Computed values

- alpha-quartz SiO2(0001) slab, thickness t = 9.1 Å: PBE (remark: doubtful: it includes the strain energy of another functional's geometry) E_surf 2.3 J m⁻²; vs experimental value: SiO2 (quartz, P3121): mean surface energy = 0.78 J/m² (powder)
- PtPdGeSi (Pmn21, no. 31): PBE (remark: doubtful: it includes the strain energy of another functional's geometry) formation energy from the elements -0.5 eV atom⁻¹
- ordered Hf0.8Zr0.2C (R-3m, no. 166): SevenNet-0 (machine-learned potential) formation energy from the elements -1.0 eV atom⁻¹
- GeSiCSn(11-20) slab (P3m1, no. 156), thickness t = 3.7 Å: rev-vdW-DF2 ionization energy 4.6 eV
- Al4CuRu (R-3m, no. 166), neutral point defect V_Ru, 24-atom supercell, elemental reference states: MS2 (remark: doubtful: it includes the strain energy of another functional's geometry) E_f 1.5 eV
- Ni20B6Sn3 (Fm-3m, no. 225), neutral point defect V_Ni (3-fold site), 29-atom host supercell: PBEsol (remark: doubtful) net spin magnetic moment per cell 0.000 Bohr magnetons
- Hf2MgO5(001) slab (Cmcm, no. 63), thickness t = 10.5 Å: r2SCAN electron affinity χ 1.5 eV
- WC-type NbN, point defect Ta_Nb, 1 out of 18: PBE electronic density of states near the Fermi level (within about 0.4 eV) 0.121 states/eV per atom
- ordered LiTa0.5Nb0.5O3 (R3, no. 146): GW (G0W0 from PBE) calculated band-gap energy 5.0 eV
- rock-salt SrS(001) slab (Fm-3m, no. 225), thickness t = 17.7 Å: r2SCAN (remark: doubtful: it includes the strain energy of another functional's geometry) E_surf 0.4 J m⁻²
- Ge2N2O(110) slab (Cmc21, no. 36), thickness t = 19.7 Å: PBE0@PBE ionization energy 7.9 eV
- CoSbS(001) slab (P213, no. 198), thickness t = 8.8 Å: revPBE ionization energy 4.4 eV
- NiClBr (R3m, no. 160): LDA+U max. atomic spin moment ms 1.656 Bohr magnetons
- Cd2SnPb2S5 (R3m, no. 160): MACE-MPA-0 (machine-learned potential) volume 24 Å³/atom
- 6H-SiC (P63mc), neutral Si-on-C antisite (site 2 of 3), 48-atom cell: HSE06@PBE calculated widest gap in the density of states around EF 1.128 eV, calculated highest occupied to lowest unoccupied eigenvalue gap 1.128 eV; vs experimental value: undoped SiC (6H, P63mc): band gap = 3.02 eV
- HgAs2O6(11-20) slab (P-31m, no. 162), thickness t = 7.4 Å: PBEsol electron affinity χ 4.9 eV